Simulation summary

Compound	Space group	Functional	Result
Cu₂LaAs₂O₄Te₂	C2/m	r²SCAN	volume-normalised absorption cross-section of a small spherical particle in water over 400–700 nm 10 μm²/μm³; volume-normalised absorption cross-section of a small spherical particle in water over 700–1350 nm 6.3 μm²/μm³
IrNi₆Cr₂	Fmmm	r²SCAN	heat of formation 0.01 eV per atom
GaCu₂BiSe₄	I4̄2m	r2SCAN+rVV10 shifted to the HSE06 gap	ordinary-ray index of refraction at a wavelength of 589 nm 3.97; c-axis refractive index at 589 nm 3.51
CoLuC₂	Amm2	r²SCAN	worst-axis resistivity scaling figure of merit ρ_0 × λ 32.2 ×10⁻¹⁶ Ω m²
RhLiSe₂	P3̄m1	r²SCAN	volume 18.0 A^3/atom
Mo₄TaTi	Cmmm	r²SCAN	imaginary part of the dielectric constant due to interband transitions at 0.5 eV 50; imaginary part of the dielectric constant due to interband transitions at 0.75 eV 42; imaginary part of the dielectric constant due to interband transitions at 1 eV 39; imaginary part of the dielectric constant due to interband transitions at 1.25 eV 40; imaginary part of the dielectric constant due to interband transitions at 1.5 eV 33; imaginary part of the dielectric constant due to interband transitions at 2 eV 27
ordered Ba₀.₅Sr₀.₅MoO₃	I4/mmm	r2SCAN+U	g(E_F) 0.14 per eV per atom
Pt₅BaGe₃	Cmcm	r²SCAN	real part of the dielectric function at 633 nm 0.00; optical dielectric constant (imaginary part, 633 nm) 18
FrICl₂	R3̄m	r2SCAN+rVV10 shifted to the HSE06 gap	n(0) 1.94; ε_∞ 3.78; refractive index n (λ = 589 nm) 2.01; optical birefringence (λ → ∞) 0.624; birefringence at 589 nm 0.730; threshold energy for direct absorption of 1 per micrometer 3.64 eV
Cs2NaEuBr6	Fm-3m	r2SCAN+rVV10	energy above the convex hull 0.0 meV per atom; atomization energy per atom 3.36 eV per atom; theoretical density 4.23 g cm⁻³
BiCa	C2/m	r2SCAN+rVV10	smallest bismuth–bismuth separation d_min 3.17 angstrom; closest Ca–Bi contact distance 3.22 angstrom
ordered Hf₀.₅Ti₀.₅S₂	P2/m	r²SCAN	E_g (r2SCAN, no SOC) 0.57 eV
HoZn3	Pnma	r²SCAN	imaginary part of the dielectric constant due to interband transitions at 0.5 eV 62; imaginary part of the dielectric constant due to interband transitions at 0.75 eV 42; imaginary part of the dielectric constant due to interband transitions at 1 eV 41; imaginary part of the dielectric constant due to interband transitions at 1.25 eV 31; imaginary part of the dielectric constant due to interband transitions at 1.5 eV 30; imaginary part of the dielectric constant due to interband transitions at 2 eV 20
AlGaMgTe₃Se	P1	r2SCAN+rVV10	hole effective mass along a direction 19° from [11̄1̄] 0.49 mₑ; hole effective mass along a direction 24° from [110] 0.97 mₑ; hole effective mass along a direction 17° from [101] 4.5 mₑ
CsH₅P₂O₆	C2/c	r²SCAN	VB1–VB2 splitting 0.05 eV
Rh₉NbTa₂	P4/mmm	r²SCAN	heat of formation -0.62 eV per atom